DFT results

With GGA-PBEsol, we obtain for PtSeTe (P3m1) (uniaxial strain ∥ [112̄0]: -2.4%) a D(E) averaged from about 0.2 eV below to about 0.2 eV above EF of 0.344 states/eV per atom, a ΔE vs. the undeformed cell of 4.843 meV per atom and a longitudinal stress in uniaxial tension (+) or compression (−) of -2.854 GPa. Calculations on rubidium graphite (P6/mmm) ((0001) plane strained biaxially by -1%) with PBE+D3 yield a D(E) averaged from about 0.2 eV below to about 0.2 eV above EF of 0.233 states/eV per atom and a mean in-plane normal stress in the tension-positive convention of -6.756 GPa. Calculations on Y2Sc2InN5 (R3m) with PW91 (remark: doubtful: it includes the strain energy of another functional's geometry) yield an enthalpy of formation of -1.61 eV atom⁻¹. Calculations on Sn₂Ag₃Co₃ (R3m) with WC yield a net magnetic moment μ of 0.48 μB/atom. Calculations on SnHf₃S₈ (P3̄m1) with rVV10 yield a lowest zone-center optical phonon frequency (negative if imaginary) of 16.05 cm⁻¹. With MACE-MPA-0 (machine-learned potential), we obtain for Ga₃Ru₅ (Cmmm) an enthalpy of formation of -0.10 eV atom⁻¹. Calculations on AlMoTiC (P3̄m1) (P = 2 GPa) with GGA-PBEsol (remark: without LO-TO splitting) yield a highest Γ-point phonon frequency of 673 cm⁻¹. Calculations on Cd₃SSeTe (Imm2) ((001)-plane biaxial strain: +2%, cell clamped out of plane) with GGA-PBE yield a ΔE vs. the undeformed cell of 5.975 meV per atom and a mean in-plane normal stress in the tension-positive convention of 1.738 GPa. With GGA-PBE, we obtain for Co₂Fe₂N (P4/mmm) a unit-cell parameter a of 3.786 angstrom, a unit-cell edge length c of 3.684 angstrom, a ρ of 7.657 g/cc, an average nearest-neighbor distance ⟨dNN⟩ of 2.022 angstrom, a smallest first-neighbour distance of nitrogen of 1.842 angstrom and a d_max from N to its first coordination shell of 1.893 angstrom. Calculations on dinickel silicide (P6̄2m) with WC yield a D(E) averaged from about 0.2 eV below to about 0.2 eV above EF of 0.419 states/eV per atom. Calculations on a two-dimensional structure of tungsten disulphide with HSE yield a VBM depth below vacuum of 6.09 eV. Calculations on Ni₃KF₇ (Imma) with r²SCAN yield a largest local magnetic moment (spin contribution) of 1.770 μ_B.